Simulation summary

- V_O near the a-HfO2/1L-WS2 interface, 6.1 Å into the amorphous HfO2 from interface 2, at a site bonded to 3 Hf: HSE06+D3(BJ) (remark: one site in one model; shallow levels aren't counted; a nearby site is lower; a lower state of another sort isn't counted; a lower structure may be missing) stable charge state q for all Fermi levels in the gap of the WS2 monolayer 2 e